First-principles data

cubic Au (111) with a cubic TiW (111) [bcc (111)] overlayer; r²SCAN+rVV10; interface separation energy 4.12 J m-2; shortest nearest-neighbour distance across the interface 2.62 Å; contact potential difference -1.86 eV